Formula; Space group; Theory; Enthalpy of mixing ΔH_mix from the P3m1 end members Hg4Zn2Se3Te3 and Hg4Zn2Se3S3 [meV atom⁻¹]
Hg8Zn4Se6Te3S3; Cm; DFT-r2SCAN; 2.610